Simulation summary

Formula, Case, Functional, Remark, (-1/-2) charge transition level above the VBM [eV]
GaP, (N_P–N_P) defect complex, r2SCAN, at or just beyond a band edge in HSE06, 1.96